Computed values

[r2SCAN+U+rVV10] Co2(TeO3)Br2 (Pccn): magnitude of ms(Co) with SOC = 2.51 μ_B
[r2SCAN+rVV10] KLiUSe3 (P21/m): magnitude of ms(U) with SOC = 1.86 μ_B, total spin magnetic moment with spin-orbit coupling = 1.90 μB per formula unit